DFT results

r2SCAN molecular dynamics run on Sb2Te3 (antimony telluride), recoil event initiated on the tellurium sublattice, tetradymite structure, primary knock-on with 6 Sb bonds, 140 atoms at 0 K, r2SCAN+rVV10 cell, initial momentum along [-0.35 1 -0.65 0.03], 36° from the nearest bonded neighbour, 0.9 Å impact parameter on the Te atom 4.2 Å ahead (remark: not checked against measurements; an atom ends near the limit at which its site counts as vacant) finished: threshold displacement energy (for a Frenkel pair, not necessarily of the struck atom) = 10.4 eV